r2SCAN+rVV10 predicts that Ge3Se4 [P212121] has a formation enthalpy of -0.18 eV/atom.
r2SCAN+rVV10 predicts that LiTcO4·3H2O [P63mc] has a magnetic moment of 0.00 Bohr magnetons per atom.
r²SCAN gives the (001) facet of FeRhS4 [P21/c] a VBM depth below vacuum of 4.90 eV.
Boltzmann equation in r2SCAN predicts that iron diboride [Pnma] (temperature: 300) has a BTE-calculated mean phonon thermal conductivity κph at 300 K using the r²SCAN functional of 53.05 W/mK, a lattice contribution to the thermal conductivity along the least conducting axis at 300 K, calculated by solving the BTE with the r²SCAN functional of 50.54 W/mK, a κL,max/κL,min at 300 K (r2SCAN, BTE) of 1.13, a r2SCAN BTE mode-averaged phonon linewidth normalized by frequency at 300 K of 0.40 % and a coherence fraction κC/(κP + κC) at 300 K from r2SCAN BTE calculations of 0.00 %.
r2SCAN+U gives the (1-11) facet of Y5V2O12 [P-1] a specific surface energy of 1.03 J m⁻².
r²SCAN gives ThRuSi3 [I4mm] a rigidity modulus of 71 GPa and a Young's modulus (Y) of 182 GPa.
HSE06 gives Ba3P2Se8 [P21/c] a calculated smallest direct band-gap energy Eg,dir of 2.04 eV.
r²SCAN gives the (102) facet of MnFeGa2 [P4/mmm] a work function φ of 4.56 eV.
r²SCAN gives dipotassium trisulfide [Cmc21] a bulk elastic modulus of 19 GPa.
r²SCAN gives the (211) facet of RaHfO3 [Pm-3m] a specific surface energy of 1.39 J m⁻².
r²SCAN gives the (110) facet of Cs2LiBiF6 [Fm-3m] a specific surface energy of 0.29 J m⁻².
r²SCAN predicts that ZnGeAsP [I212121] has a D_calc of 4.78 g/cc, a formation energy with respect to competing phases of 7 meV/atom and a cohesive energy of the solid of 3.15 eV/atom.
r²SCAN gives Nd2MnGa6 [Fm-3m] a bulk elastic modulus of 76 GPa.
r²SCAN gives perovskite caesium calcium hydride [Pm-3m] a formation enthalpy of -0.51 eV/atom.
r2SCAN+U predicts that Li4Fe7O12 [C2/m] has a formation enthalpy of -1.80 eV/atom.
r2SCAN+U+rVV10 gives MnVOF5·4H2O [P21] (remark: the magnetic order is undecided) a magnetic moment of 0.00 Bohr magnetons per atom.